Simulation summary

trigonal Hg₃ZnS₂Te₂ [P3m1, No. 156], +2.4% (0001) biaxial strain
functional: DFT (r2SCAN)
volume: 29.9 Å³ per atom

Ag4Sn [R-3m]
functional: DFT (PBEsol)
volume: 18.3 Å³ per atom

orthorhombic V₁₁Mn [Immm, No. 71]
functional: DFT (PBEsol)
volume: 12.7 Å³ per atom

triclinic CsPbInBr₅Cl [P1, No. 1], external pressure of 3 GPa
functional: DFT (PBEsol)
remark: doubtful
volume: 28.7 Å³ per atom